compound & system & method & remark & core-level C 1s binding energy (from the vacuum level of the adsorbate-free surface, calibrated to one measured line) [eV] \\
\hline
β-Si3N4(0001) with 6.0 NH2 and 6.0 NH per nm² & C atom (in C4H13N2Si; bonded to 3 H and N; one of 4 alike) of the adsorbed product of the step N-H* + SiH(NMe2)3 → N-SiH(NMe2)2* + HNMe2, coverage 0.67 per nm² & HSE06 ΔSCF on r²SCAN+rVV10 geometries & its lab check passed, but had no case like this; the product may have lower forms & 290.24 \\